Calculated properties

junction between In0.125Al0.6875Ga0.1875P and Al0.875Ga0.125As0.75P0.25 grown on In0.25Ga0.75P(001) | HSE06 + SOC | conduction band offset of Al0.875Ga0.125As0.75P0.25 with respect to In0.125Al0.6875Ga0.1875P 0.0767 eV | valence band offset of In0.125Al0.6875Ga0.1875P with respect to Al0.875Ga0.125As0.75P0.25 -0.317 eV | calculated band gap Eg of In0.125Al0.6875Ga0.1875P 2.14 eV | calculated band gap Eg of Al0.875Ga0.125As0.75P0.25 1.90 eV
I-42d AgAlTe2(110)/F-43m SiC(110) | r²SCAN+rVV10 | interfacial work of separation 1.27 J/m2 | minimum interfacial distance 1.99 Å | potential step due to the interface dipole -0.367 eV